Computed values

compound, space group, case, method, remark, surface energy [J/m2]
LiGaSn2P4, I-4, (103) surface, DFT (r2SCAN), may be polar, 0.74
orthorhombic BaMgTe2, Pnma, (100) surface, r²SCAN+rVV10, -, 0.59
gamma′-Fe4N, Pm-3m, (100) surface, DFT (r2SCAN), -, 1.90
trigonal SrSi8, P-3m1, (01-12) surface, DFT (r2SCAN), -, 1.03
tetragonal NaSrNbVO6, I4_122, (110) surface, DFT (r2SCAN), -, 1.03
triclinic TlCd3O(OH)4F3, P1, (012) surface, r²SCAN+rVV10, -, 0.75
cubic Fr2CsScF6, Fm-3m, (111) surface, DFT (r2SCAN), -, 0.23
monoclinic Li3GeS2, P2/m, (001) surface, DFT (r2SCAN), -, 0.27